First-principles data

Compound, Case, Theory, Remark, Result
clean platinum (111) surface, "ordered monolayer of the phosphonic acid C8H19O3P (R-PO(OH)2 → RPO3* + H2, R = octyl), 4.28 × 10¹⁴ molecules/cm², 2 per cell", rev-vdW-DF2, this kind of calculation missed its lab check; such changes were mostly too negative, work function shift relative to the uncoated surface -1.58 eV
clean gold (111) surface, "ordered monolayer of the amine C4H11N (R-NH2 → RNH2*, R = butyl), 5.49 × 10¹⁴ molecules/cm², 2 per cell", BEEF-vdW on rev-vdW-DF2 geometries, this kind of calculation missed its lab check; such changes were mostly too negative; without the herringbone reconstruction; not every molecule is bonded to the surface, work function shift relative to the uncoated surface -2.10 eV
clean tungsten (110) surface, "ordered monolayer of the carboxylic acid C7HF5O2 (R-COOH → RCOO* + ½ H2, R = pentafluorophenyl), 2.83 × 10¹⁴ molecules/cm², 1 per cell", optB88-vdW on rev-vdW-DF2 geometries, "this kind of calculation missed its lab check; such changes were mostly too negative; noisy by about 0.05 eV; a carboxylate has bent over, and binds through its carbon too", work function shift relative to the uncoated surface 0.16 eV
unmodified HfO2(001) in the monoclinic phase, "ordered monolayer of the phosphonic acid C11H23O3P (R-PO(OH)2 → RPO3H* + H*, R = undec-10-enyl, H* on a surface anion), 2.53 × 10¹⁴ molecules/cm², 2 per cell", optB88-vdW on rev-vdW-DF2 geometries, "this kind of calculation missed its lab check; such changes were mostly too negative; the surface may rebuild to a lower form; protons moved, so the layer isn't quite the equation's product; includes a rearrangement of the surface", Φ_coated − Φ_uncoated (step in E_vac at zero band bending) -1.89 eV
clean cobalt (0001) surface, "ordered monolayer of the thiol C18H38S (R-SH → RS* + ½ H2, R = octadecyl), 3.81 × 10¹⁴ molecules/cm², 1 per cell", optB88-vdW on rev-vdW-DF2 geometries, this kind of calculation missed its lab check; such changes were mostly too negative; noisy by about 0.05 eV, work function shift relative to the uncoated surface -1.75 eV
"hydroxylated rutile SnO2(110), with 4.7 terminal OH and 4.7 bridging OH per nm²", "ordered monolayer of the silanetriol C8H20O3Si (O-H* + R-Si(OH)3 → O-Si(OH)2R* + H2O, R = octyl), 4.66 × 10¹⁴ molecules/cm², 2 per cell", rev-vdW-DF2, this kind of calculation missed its lab check; sensitive to the slab's thickness; such changes were mostly too negative; the silanes aren't cross-linked, Φ_coated − Φ_uncoated (step in E_vac at zero band bending) -0.05 eV
clean silver (111) surface, "ordered monolayer of the sulfonic acid C18H38O3S (R-SO3H → RSO3* + ½ H2, R = octadecyl), 3.47 × 10¹⁴ molecules/cm², 1 per cell", rev-vdW-DF2, this kind of calculation missed its lab check; such changes were mostly too negative, work function shift relative to the uncoated surface 0.71 eV
uncoated wurtzite-phase ZnO (10-10), "ordered monolayer of the carboxylic acid C19H38O2 (R-COOH → RCOO* + H*, R = octadecyl, H* on a surface anion), 2.98 × 10¹⁴ molecules/cm², 1 per cell", optB88-vdW on rev-vdW-DF2 geometries, this kind of calculation missed its lab check; such changes were mostly too negative, Φ_coated − Φ_uncoated (step in E_vac at zero band bending) -0.77 eV
"hydroxylated α-Al2O3(1-102) surface, 4.1 terminal OH groups and 4.1 bridging OH groups per nm²", "ordered monolayer of the silanetriol C12H28O3Si (O-H* + R-Si(OH)3 → O-Si(OH)2R* + H2O, R = dodecyl), 4.11 × 10¹⁴ molecules/cm², 1 per cell", rev-vdW-DF2, "this kind of calculation missed its lab check; such changes were mostly too negative; the silanes aren't cross-linked; protons moved, so the layer isn't quite the equation's product", Φ_coated − Φ_uncoated (step in E_vac at zero band bending) 1.01 eV
clean rhodium (111) surface, "ordered monolayer of the thiol C11H24OS (R-SH → RS* + ½ H2, R = 11-hydroxyundecyl), 4.6 × 10¹⁴ molecules/cm², 2 per cell", optB88-vdW on rev-vdW-DF2 geometries, this kind of calculation missed its lab check; such changes were mostly too negative; noisy by about 0.05 eV, work function shift relative to the uncoated surface -2.29 eV
"4H-SiC(0001), with one OH on each top Si atom", "ordered monolayer of the aminosilane C10H16F9NSi (O-H* + R-SiMe2(NMe2) → O-SiMe2R* + HNMe2, R = 1H,1H,2H,2H-perfluorohexyl), 3.05 molecules per nm², 1 per cell", rev-vdW-DF2, "this kind of calculation missed its lab check; on the hexagonally stacked one of this polytype's two terraces; such changes were mostly too negative; the uncoated slab has two close forms, which differ in work function", Φ_coated − Φ_uncoated (step in E_vac at zero band bending) 1.36 eV
"diamond(111), with one H on each top C atom", "ordered monolayer of the alkyne C12H5F17 (C-H* + R-C≡CH → C-CH=CHR*, R = 1H,1H,2H,2H-perfluorodecyl), 2.61 molecules per nm², 1 per cell", BEEF-vdW on rev-vdW-DF2 geometries, this kind of calculation missed its lab check; such changes were mostly too negative, Φ_coated − Φ_uncoated (step in E_vac at zero band bending) 0.20 eV
clean (110) facet of RuAl, "ordered monolayer of the carboxylic acid C5H10O2 (R-COOH → RCOO* + ½ H2, R = butyl), 3.99 × 10¹⁴ molecules/cm², 1 per cell", BEEF-vdW on rev-vdW-DF2 geometries, this kind of calculation missed its lab check; r2SCAN+rVV10's magnetism here may be an artefact; such changes were mostly too negative, work function shift relative to the uncoated surface -0.96 eV
bare Pd(111), "ordered monolayer of the phosphonic acid C18H39O3P (R-PO(OH)2 → RPO3H* + ½ H2, R = octadecyl), 3.81 molecules per nm², 1 per cell", r2SCAN+rVV10 on rev-vdW-DF2 geometries, this kind of calculation missed its lab check; r2SCAN+rVV10's magnetism here may be an artefact; such changes were mostly too negative, work function shift relative to the uncoated surface -1.10 eV
bare Ru(10-10), "ordered monolayer of the carboxylic acid C5H10O2 (R-COOH → RCOO* + ½ H2, R = butyl), 3.49 molecules per nm², 2 per cell", r2SCAN+rVV10 on rev-vdW-DF2 geometries, this kind of calculation missed its lab check; such changes were mostly too negative, work function shift relative to the uncoated surface -1.26 eV
unmodified ZrO2(-111) in the monoclinic phase, "ordered monolayer of the phosphonic acid C11H25O4P (R-PO(OH)2 → RPO3H* + H*, R = 11-hydroxyundecyl, H* on a surface anion), 4.51 × 10¹⁴ molecules/cm², 2 per cell", r2SCAN+rVV10 on rev-vdW-DF2 geometries, "this kind of calculation missed its lab check; such changes were mostly too negative; a proton has passed between the heads, so the equation gives their average form", Φ_coated − Φ_uncoated (step in E_vac at zero band bending) -0.77 eV
adsorbate-free β-phase Mo2N(001), "ordered monolayer of the amine C18H39N (R-NH2 → RNH2*, R = octadecyl), 5.54 × 10¹⁴ molecules/cm², 1 per cell", BEEF-vdW on rev-vdW-DF2 geometries, "this kind of calculation missed its lab check; r2SCAN+rVV10's magnetism here may be an artefact; such changes were mostly too negative; its size may be too small, as electrons can leak through the layer", work function shift relative to the uncoated surface -2.20 eV
clean (10-10) facet of AlN, "ordered monolayer of the amine C4H11N (R-NH2 → RNH2*, R = butyl), 2.59 × 10¹⁴ molecules/cm², 2 per cell", r2SCAN+rVV10 on rev-vdW-DF2 geometries, "this kind of calculation missed its lab check; such changes were mostly too negative; protons moved, so the layer isn't quite the equation's product", Φ_coated − Φ_uncoated (step in E_vac at zero band bending) -1.08 eV
bare (101) surface of anatase TiO2, "ordered monolayer of the thiol C6H6S (R-SH → RS* + H*, R = phenyl, H* on a surface anion), 5.17 × 10¹⁴ molecules/cm², 2 per cell", r2SCAN+rVV10 on rev-vdW-DF2 geometries, "this kind of calculation missed its lab check; such changes were mostly too negative; not every molecule is bonded to the surface; protons moved, so the layer isn't quite the equation's product", Φ_coated − Φ_uncoated (step in E_vac at zero band bending) -1.31 eV
Si(110) with every atop Si site capped by one H atom, "ordered monolayer of the alkyne C8H6 (Si-H* + R-C≡CH → Si-CH=CHR*, R = phenyl), 3.19 × 10¹⁴ molecules/cm², 2 per cell", r2SCAN+rVV10 on rev-vdW-DF2 geometries, this kind of calculation missed its lab check; such changes were mostly too negative, Φ_coated − Φ_uncoated (step in E_vac at zero band bending) -0.68 eV
clean aluminum (111) surface, "ordered monolayer of the thiol C11H24S (R-SH → RS* + ½ H2, R = undecyl), 3.63 × 10¹⁴ molecules/cm², 1 per cell", rev-vdW-DF2, this kind of calculation missed its lab check; such changes were mostly too negative; a thicker slab binds a little more weakly, work function shift relative to the uncoated surface -0.82 eV
bare β-Ga2O3(010), "ordered monolayer of the thiol C4H10S (R-SH → RS* + H*, R = butyl, H* on a surface anion), 4.37 molecules per nm², 3 per cell", r2SCAN+rVV10 on rev-vdW-DF2 geometries, this kind of calculation missed its lab check; such changes were mostly too negative, Φ_coated − Φ_uncoated (step in E_vac at zero band bending) -1.44 eV
clean (100) facet of TiC, "ordered monolayer of the thiol C8H18S (R-SH → RS* + ½ H2, R = octyl), 3.57 × 10¹⁴ molecules/cm², 1 per cell", BEEF-vdW on rev-vdW-DF2 geometries, this kind of calculation missed its lab check; such changes were mostly too negative, work function shift relative to the uncoated surface -1.69 eV
clean molybdenum (110) surface, "ordered monolayer of the carboxylic acid C12H22O2 (R-COOH → RCOO* + ½ H2, R = undec-10-enyl), 4.77 × 10¹⁴ molecules/cm², 1 per cell", rev-vdW-DF2, "this kind of calculation missed its lab check; such changes were mostly too negative; a carboxylate has bent over, and binds through its carbon too", work function shift relative to the uncoated surface -0.54 eV